First-principles data

PtSeS [P2/m]
functional: BEEF-vdW
remark: doubtful: it relaxed to a cell whose proportions differ from the given one's by over 8%
ΔH$_{mix}$ relative to PtS$_{2}$ (R$\bar{3}$m) and PtSe$_{2}$ (R$\bar{3}$m): 3.762 meV/atom